Computed values

At the hybrid DFT (HSE06) level, Al on Si's site next to Y on Zr's site in ZrSiO4 [I41/amd] (remark: the host may rearrange around Al_Si–Y_Zr(+1)) shows a (0/1+) charge transition level above the VBM of 0.10 eV and a (0/1+) charge transition level below the CBM of 6.35 eV. At the hybrid DFT (HSE06) level, Ta on Hf's site next to interstitial H in HfZrO4 [Pc] (an ordered alloy) shows a complex binding energy for Ta_{Hf}^1+ + H_{i}^1+ ⇌ (Ta_{Hf}-H_{i})^2+ (energy released on pairing) of -0.12 eV, a complex binding energy for Ta_{Hf}^1+ + H_{i}^1- ⇌ (Ta_{Hf}-H_{i})^0 (energy released on pairing) of 0.36 eV, a complex binding energy for Ta_{Hf}^0 + H_{i}^1- ⇌ (Ta_{Hf}-H_{i})^1- (energy released on pairing) of 0.25 eV and a complex binding energy for Ta_{Hf}^1- + H_{i}^1- ⇌ (Ta_{Hf}-H_{i})^2- (energy released on pairing) of 0.41 eV.